Simulation summary

| formula | case | theory | remark | C_Q(¹⁷O) [MHz] |
|---|---|---|---|---|
| m-hafnium dioxide | F replacing O neighboring In replacing Hf (FO–InHf), charge +1, spin 1/2, on the O site with 3 Hf at a mean 2.08 Å, about C1 symmetry, nucleus: O with 3 Hf at 2.04 to 2.19 Å, 2.77 Å from the atom with the most spin | r2SCAN on HSE06 geometries | the sign means little, as η is near 1 | -1.58 |